[r²SCAN] GdCo2B2C [No. 139]: mean Bader charge (Gd) = 1.73 e, mean Bader charge (Co) = -0.02 e, mean Bader charge (B) = 0.35 e, mean Bader charge (C) = -2.39 e
[r2SCAN+rVV10] Li4Ba2TlBi3 [No. 115]: mean Bader charge (Li) = 0.85 e, mean Bader charge (Ba) = 1.26 e, mean Bader charge (Tl) = -0.56 e, mean Bader charge (Bi) = -1.79 e
[r2SCAN+rVV10] Tc2O7 [No. 61]: mean Bader charge (Tc) = 2.64 e, mean Bader charge (O) = -0.75 e
[r²SCAN] YNiGa3 [No. 62]: mean Bader charge (Y) = 1.58 e, mean Bader charge (Ni) = -0.73 e, mean Bader charge (Ga) = -0.28 e
[r²SCAN] LaRu2SbN [No. 63]: mean Bader charge (La) = 1.64 e, mean Bader charge (Ru) = -0.17 e, mean Bader charge (Sb) = -0.06 e, mean Bader charge (N) = -1.23 e
[r²SCAN] Cr3GaC2 [No. 194]: mean Bader charge (Cr) = 1.15 e, mean Bader charge (Ga) = -0.42 e, mean Bader charge (C) = -1.52 e
[r²SCAN] MnRhGe [No. 46]: mean Bader charge (Mn) = 0.87 e, mean Bader charge (Rh) = -0.69 e, mean Bader charge (Ge) = -0.18 e
[r²SCAN] La2YRhAl3Si2 [No. 38]: mean Bader charge (La) = 1.34 e, mean Bader charge (Y) = 1.62 e, mean Bader charge (Rh) = -2.90 e, mean Bader charge (Al) = 0.87 e, mean Bader charge (Si) = -2.01 e
[r2SCAN+rVV10] Rb6Au2OBr2 [No. 12]: mean Bader charge (Rb) = 0.79 e, mean Bader charge (Au) = -0.81 e, mean Bader charge (O) = -1.48 e, mean Bader charge (Br) = -0.83 e
[r2SCAN+rVV10] ordered GeSe0.25S0.75 [No. 2]: mean Bader charge (Ge) = 0.82 e, mean Bader charge (Se) = -0.68 e, mean Bader charge (S) = -0.86 e
[r2SCAN+U] Fe2O(CO3)2 [No. 14]: mean Bader charge (Fe) = 1.90 e, mean Bader charge (C) = 2.40 e, mean Bader charge (O) = -1.23 e
[r²SCAN] Y4Ru2Ag [No. 166]: mean Bader charge (Y) = 1.44 e, mean Bader charge (Ru) = -2.34 e, mean Bader charge (Ag) = -1.10 e
[r²SCAN] WO3 [No. 57]: mean Bader charge (W) = 3.19 e, mean Bader charge (O) = -1.06 e
[r2SCAN+U] KPuTiO6 [No. 163]: mean Bader charge (K) = 0.90 e, mean Bader charge (Pu) = 2.75 e, mean Bader charge (Ti) = 2.34 e, mean Bader charge (O) = -1.00 e
[r²SCAN] Cr7Mn [No. 166]: mean Bader charge (Cr) = 0.02 e, mean Bader charge (Mn) = -0.11 e
[r²SCAN] ordered BaMg0.5Zn2.5 [No. 1]: mean Bader charge (Ba) = 1.13 e, mean Bader charge (Mg) = 1.10 e, mean Bader charge (Zn) = -0.67 e
[r²SCAN] Pd2AuZn5 [I4/mmm]: mean Bader charge (Pd) = -0.50 e, mean Bader charge (Au) = -0.91 e, mean Bader charge (Zn) = 0.38 e
[r2SCAN+rVV10] Rb2RuCl2F4 [No. 12]: mean Bader charge (Rb) = 0.90 e, mean Bader charge (Ru) = 1.94 e, mean Bader charge (Cl) = -0.53 e, mean Bader charge (F) = -0.67 e
[r2SCAN+U] LaCuNb2O7Cl [No. 55]: mean Bader charge (La) = 2.18 e, mean Bader charge (Cu) = 1.19 e, mean Bader charge (Nb) = 2.86 e, mean Bader charge (O) = -1.22 e, mean Bader charge (Cl) = -0.57 e
[r²SCAN] SrAg4Au [F-43m]: mean Bader charge (Sr) = 1.41 e, mean Bader charge (Ag) = -0.18 e, mean Bader charge (Au) = -0.67 e
[r²SCAN] Ba2ScPd4Sn3 [No. 115]: mean Bader charge (Ba) = 1.24 e, mean Bader charge (Sc) = 1.48 e, mean Bader charge (Pd) = -0.99 e, mean Bader charge (Sn) = 0.00 e
[r²SCAN] Sr2Cu6Al3 [No. 167]: mean Bader charge (Sr) = 1.34 e, mean Bader charge (Cu) = -1.01 e, mean Bader charge (Al) = 1.12 e
[r²SCAN] ordered Ba0.375Sr0.5Ca0.125 [No. 71]: mean Bader charge (Ba) = 0.40 e, mean Bader charge (Sr) = -0.16 e, mean Bader charge (Ca) = -0.57 e
[r²SCAN] L12 ZrAl3 [Pm-3m]: mean Bader charge (Zr) = 0.80 e, mean Bader charge (Al) = -0.27 e
[r²SCAN] Sc3Pd2AuIn3 [No. 189]: mean Bader charge (Sc) = 1.58 e, mean Bader charge (Pd) = -1.48 e, mean Bader charge (Au) = -1.36 e, mean Bader charge (In) = -0.14 e
[r²SCAN] MoO3 [No. 33]: mean Bader charge (Mo) = 2.87 e, mean Bader charge (O) = -0.96 e
[r²SCAN] TiPd2Pt9 [No. 123]: mean Bader charge (Ti) = 1.71 e, mean Bader charge (Pd) = 0.16 e, mean Bader charge (Pt) = -0.23 e
[r2SCAN+rVV10] Si3CCl7 [No. 15]: mean Bader charge (Si) = 2.70 e, mean Bader charge (C) = -2.79 e, mean Bader charge (Cl) = -0.76 e
[r²SCAN] MgRhPt2 [P4/mmm]: mean Bader charge (Mg) = 1.65 e, mean Bader charge (Rh) = -0.27 e, mean Bader charge (Pt) = -0.69 e
[r²SCAN] Pd4Pt4Sn [No. 139]: mean Bader charge (Pd) = -0.04 e, mean Bader charge (Pt) = -0.23 e, mean Bader charge (Sn) = 1.10 e
[r²SCAN] LiSr3SbO6 [No. 167]: mean Bader charge (Li) = 0.91 e, mean Bader charge (Sr) = 1.60 e, mean Bader charge (Sb) = 2.96 e, mean Bader charge (O) = -1.44 e
[r²SCAN] CaRuGe [No. 129]: mean Bader charge (Ca) = 1.35 e, mean Bader charge (Ru) = -0.69 e, mean Bader charge (Ge) = -0.65 e